Calculated properties

We ran r²SCAN on r²SCAN+rVV10 geometries on a surface Hf atom (bonded to 6 O, and to N of the adsorbate; 1.0 Å below the adsorbate-free surface's top heavy atom) beside reacted Hf(NMe2)4 (turned into C8H25HfN4 (with H from the slab, on Hf and O)) on hydroxylated monoclinic HfO2(001), with 7.6 bridging OH per nm² (coverage 0.95 per nm²) (remark: other products may be lower) and found that its Bader charge of Hf (ground state) is 2.62 e and its Bader charge of Hf (with the core hole, counting its charge) is 2.74 e.